Calculated properties

| Formula | Space group | Theory | Result | observed |
|---|---|---|---|---|
| TiHg2Te4 | I-4 | r2SCAN+rVV10 | mass density 6.83 g cm⁻³; energy relative to competing phases 143 meV atom⁻¹; cohesive energy 2.65 eV atom⁻¹ | - |
| sodium fluoride (NaF) | P6_3/mmc | r2SCAN+rVV10 | mass density 2.91 g cm⁻³; energy relative to competing phases 24 meV atom⁻¹; cohesive energy 3.97 eV atom⁻¹ | NaF (Fm-3m): cohesive energy 181.9 kcal/mol; NaF (villiaumite, cubic, Fm-3m): density 2.79 g/cm³ |
| CdPoO3 | R3c | r2SCAN | mass density 8.18 g cm⁻³; cohesive energy 3.50 eV atom⁻¹ | - |
| Ca3BaLi6P2N8 | P2_1/c | r2SCAN | mass density 3.10 g cm⁻³; energy relative to competing phases -6 meV atom⁻¹; cohesive energy 4.15 eV atom⁻¹ | - |
| LuAP (LuAlO3) | P2_1/m | r2SCAN | mass density 7.56 g cm⁻³; energy relative to competing phases 46 meV atom⁻¹; cohesive energy 6.86 eV atom⁻¹ | LuAlO3 (perovskite, Pnma): density 8.34 g/cm³ (single crystal) |
| Ba20Bi3Sc8O28 | Pmmm | r2SCAN | mass density 5.72 g cm⁻³; energy relative to competing phases 13 meV atom⁻¹; cohesive energy 5.70 eV atom⁻¹; density of states at the Fermi level 0.08 per eV per atom | - |
| Be4MgTe5 | Cmc2_1 | r2SCAN+rVV10 | mass density 4.77 g cm⁻³; energy relative to competing phases 35 meV atom⁻¹; cohesive energy 3.53 eV atom⁻¹ | - |
| CuPt4Pd9Cr8Mg2 | P4/mmm | r2SCANh | mass density 10.71 g cm⁻³; energy relative to competing phases 4 meV atom⁻¹ | - |
| MnBi12O20 | I222 | r2SCAN | mass density 9.03 g cm⁻³; energy relative to competing phases 19 meV atom⁻¹; cohesive energy 3.98 eV atom⁻¹ | - |
| PbS3 | P-42_1m | r2SCAN+rVV10 | mass density 5.73 g cm⁻³; energy relative to competing phases 86 meV atom⁻¹; cohesive energy 3.33 eV atom⁻¹ | - |
| LaAsO4 | I41/a | r2SCAN | mass density 5.77 g cm⁻³; energy relative to competing phases 8 meV atom⁻¹; cohesive energy 5.60 eV atom⁻¹ | - |
| GaOHF2 | Pnma | r2SCAN | mass density 4.27 g cm⁻³; energy relative to competing phases 12 meV atom⁻¹; cohesive energy 4.18 eV atom⁻¹ | - |
| AlInCs2O4 | I-4 | r2SCAN | mass density 5.16 g cm⁻³; energy relative to competing phases 27 meV atom⁻¹; cohesive energy 4.54 eV atom⁻¹ | - |
| Al3SbTe3 | C222_1 | r2SCAN+rVV10 | mass density 4.48 g cm⁻³; energy relative to competing phases 2 meV atom⁻¹; cohesive energy 3.52 eV atom⁻¹ | - |
| InTeI | Pmn2_1 | r2SCAN+rVV10 | mass density 5.22 g cm⁻³; energy relative to competing phases -19 meV atom⁻¹; cohesive energy 2.73 eV atom⁻¹ | InTeI (monoclinic, P21/c): density 5.07 g/cm³ (experimental density, not X-ray) |
| Zr25Te48 | P-31m | r2SCAN | mass density 5.99 g cm⁻³; energy relative to competing phases -3 meV atom⁻¹; cohesive energy 4.51 eV atom⁻¹; density of states at the Fermi level 0.27 per eV per atom | - |